Calculated properties

Q: What does GGA-PBEsol give for wakefieldite (VYO4) (carriers: electrons, per-atom: 0.05)?
A: The critical temperature for superconductivity at an electron doping concentration of 0.05 per atom is 0.0 K, the superconducting transition temperature from anisotropic theory with 0.05 added electrons per atom is 0.0 K, the λep (electron-doped, 0.05 e⁻/atom) is 0.060 and the ω_log at an electron doping of 0.05 e/atom is 32.0 meV.

Task: estimate the GGA-PBEsol result for orthorhombic GeS (space group Pnma) (carriers: electrons, per-atom: 0.05).
Answer: critical temperature for superconductivity at an electron doping concentration of 0.05 per atom 5.2 K, superconducting transition temperature from anisotropic theory with 0.05 added electrons per atom 5.5 K, λep (electron-doped, 0.05 e⁻/atom) 0.78 and ω_log at an electron doping of 0.05 e/atom 10.8 meV